First-principles data

| Formula | System | Method | Remark | Result |
|---|---|---|---|---|
| single tantalum adatom at the B-type step edge, with its triangular microfacet, on palladium (111) | - | r2SCAN+rVV10 | this method missed its lab check on barriers; the adatom is metastable, as it's lower once it enters or rearranges the surface; the slab's magnetism may be an artefact | activation energy for adatom hopping along the foot of the step 0.379 eV |
| amorphous SiO2 with 4.1 OH per nm² | reaction O-H* + O-Pd(acac)* → (O)2Pd* + Hacac (later ligand exchange; following O-H* + Pd(acac)2 → O-Pd(acac)* + Hacac; the grafted Pd is bonded to one O and one OH of the surface), 1.45 nm² cell | rev-vdW-DF2//r2SCAN+rVV10 | r2SCAN+rVV10 missed its lab check on barriers; may be largely strain; one patch of a glass that a learned potential made; the path ends above the lowest product, and the step's own rise may be far lower | overall Ea (max. rise from any state to a later state, incl. desorption) 3.44 eV |
| GeS₂ (amorphous) | one triplet O2 molecule, energetically preferred site in one glass model, centered 3.1 Å from the nearest atom of the unperturbed network, closest approach O–S at 3.09 Å, guest at rest | r2SCAN+rVV10 | a learned potential made the glass; the search can miss sites where the gas takes an electron or reacts | sum of the net Bader charges of the molecule's atoms -0.07 e; fraction of the free-molecule spin retained on the molecule 0.98; length of the intramolecular bond (r_intra) 1.227 Å; largest atomic displacement u_max (glass atoms only) 0.29 Å; host strain energy 0.04 eV |
| SrTiO₃ in the cubic Pm-3m structure with 6.25% of the Ti atoms replaced by Hf (1.0×10²¹ cm⁻³) | neutral dopants in a periodic supercell, undoped r2SCAN lattice parameters, without SOC | LAK on r2SCAN geometries | not checked against measurements | computed Eg (undoped host) 2.494 eV |
| SnF₄ (001) surface | reaction Sn* + 4 F* + 2 NH3(g) → Sn vacancy + SnF2(NH2)2(g) + 2 HF(g) at a top Sn atom (originally bonded to 6 F), cell area 1.65 nm² | rev-vdW-DF2//r2SCAN+rVV10 | r2SCAN+rVV10 missed its lab check on which materials etch | ΔE_rxn per atom removed (overall reaction) 3.97 eV |
| gaseous TaFCl2 | name: dichlorofluorotantalum | binary-encounter-Bethe (BEB) theory on G0W0 levels//ωB97X-D3(BJ) | not checked against measurements; a ground state's spin is unsure; spin-contaminated | total electron-impact ionization cross section Q_ion(8 eV) 0.0846 Å²; total electron-impact ionization cross section Q_ion(10 eV) 0.607 Å²; total electron-impact ionization cross section Q_ion(12 eV) 1.07 Å²; total electron-impact ionization cross section Q_ion(15 eV) 2.43 Å²; total electron-impact ionization cross section Q_ion(20 eV) 5.37 Å²; total electron-impact ionization cross section Q_ion(30 eV) 9.20 Å² |
| bare hexagonal La2O3(0001) | C atom (bonded to H and 2 C, and to La of the surface; one of 2 alike) of intact adsorbed aniline, coverage 0.83 per nm² | r2SCAN on r2SCAN+rVV10 geometries | a little less sure, as it converged slowly | Bader charge on C in the core-hole state, including the charge of the hole -1.26 e; Bader electron gain ΔN of the adsorbate in response to core ionization (overestimates the transferred charge) 0.15 |
| O vacancy with 2 F atoms added near the interface between amorphous Al₂O₃ and β-Ga₂O₃(2̄01) | 0.7 Å from interface 2 on the amorphous Al₂O₃ side | TASK | one site in one model; shallow levels aren't counted; includes a wider rearrangement of the stack | stable charge state at EF = VBM of β-Ga₂O₃ 1 e; stable charge state q for EF at conduction-band minimum of β-Ga₂O₃ 0.00 e |
| rutile germanium oxide | defect pair of Si on the Ge site and Ga on the Ge site (SiGe–GaGe), charge +1, spin 1, about Cs symmetry, nucleus: Ga with 6 O at 1.87 to 2.10 Å, part of the defect, 2.1 Å from the atom with the most spin | DFT-HSE06 | - | nuclear quadrupole coupling constant (NQCC) of gallium-69 26.5 MHz; η_EFG 0.23; net spin within the atom's Voronoi cell -0.011 electrons; l = 0 projected spin population in the atom's PAW sphere -0.004 electrons; PAW-sphere p spin population of the atom -0.009 electrons; d-projected spin magnetization within the atom's PAW sphere -0.003 electrons |
| protolytic elimination of C₂H₆ from Al(C₂H₅)₃ + HBr to form Al(C₂H₅)₂Br in the gas phase | - | transition-state theory with Eckart tunneling on PBE0-D3(BJ)//ωB97X-D3(BJ) | the same calculation in ωB97M-V missed its lab check on rates; overstated, as the saddle lies below the reactants | log₁₀[k∞(100 °C)/(cm³ molec⁻¹ s⁻¹)] -10.9; log₁₀[k∞(200 °C)/(cm³ molec⁻¹ s⁻¹)] -11.4; log₁₀[k∞(300 °C)/(cm³ molec⁻¹ s⁻¹)] -11.7; log₁₀[k∞(400 °C)/(cm³ molec⁻¹ s⁻¹)] -11.9 |
| amorphous Ga-Zn-O with Ga:Zn = 1:2 | O atom (bonded to 1 Ga and 2 Zn; 1.92 Å from the defect) at an O vacancy (charge +2; the missing O was bonded to 3 Zn; nearest metals Zn at 1.8 Å, Zn at 1.9 Å, Ga at 3.0 Å, Ga at 3.1 Å and Ga at 3.2 Å) | DFT-r2SCAN | such values missed their lab check; a learned potential made the glass; includes a lasting rearrangement of the glass | electric quadrupole coupling constant C_Q of the O-17 nucleus -4.57 MHz; quadrupolar asymmetry 0.77 |
| amorphous In-Ga-O with In:Ga = 3:1 | O atom (neighbours In at 2.10 Å (which has 5 O), In at 2.20 Å (5 O), In at 2.24 Å (5 O), In at 2.36 Å (6 O)), pristine structure from quench run 7, 1 eV line broadening, absolute energy scale set by the measured peak of ZnO | r2SCAN with a full core hole | not checked against measurements; a learned potential made the glass | absolute height of the 1st of 2 peaks in the oxygen K-edge absorption spectrum 1.26 Mb; peak absorption cross section at the oxygen K edge (2nd peak out of 2) 0.70 Mb |
| non-crystalline In–Ga–Zn oxide with [In]:[Ga]:[Zn] = 5:1:3 | O atom (bonded to 2 In and 2 Zn; 3.40 Å from the defect) at interstitial H (charge -1; as H on metal; nearest metals Zn at 1.7 Å, In at 1.9 Å, Zn at 2.6 Å, In at 3.2 Å and In at 3.3 Å) | DFT-r2SCAN | not checked against measurements; a learned potential made the glass; usually not the lowest form at this charge; includes a lasting rearrangement of the glass; without the cell's charged background, about 0.2 eV higher per unit of positive charge; with the core hole its sign may differ | initial-state O 1s core-level shift (CLS) from the mean O binding energy in the defect-free film -0.26 eV; O 1s binding energy shift without final-state effects, relative to the same atom in the absence of the defect 0.02 eV |
| rutile (titania) | Cu on the Ti site (CuTi), total magnetic moment 2 μB for q = -1 and 1 μB for q = -2 | DFT-r2SCAN | depends on the cell's size; the host also self-traps holes; such energies were too low in their lab check | E_opt (vertical), hole photoionization to the valence band from charge -1 1.29 eV |
| 3-atom Sn nucleus on a substrate-free MoS₂ monolayer with one S vacancy for every 16 top S sites | lowest-lying isomer found, unreacted with the support | r2SCAN+rVV10 | this method missed its lab check; the flat form isn't level | average energy per atom needed to remove all atoms of the cluster from the surface to vacuum as free atoms 2.93 eV |
| gas-phase abstraction W((CH3)3CN)2(N(CH3)2)2 + H → W((CH3)3CN)2(CH3NCH2)(N(CH3)2) + H2 | - | transition-state theory with Eckart tunneling on ωB97M-V//ωB97X-D3(BJ) | not checked against measurements | log10 of the ratio of reaction rate to collision rate at 100 °C in the high-pressure limit -3.9; log10 of the ratio of reaction rate to collision rate at 200 °C in the high-pressure limit -3.5; log10 of the ratio of reaction rate to collision rate at 300 °C in the high-pressure limit -3.3; log10 of the ratio of reaction rate to collision rate at 400 °C in the high-pressure limit -3.0 |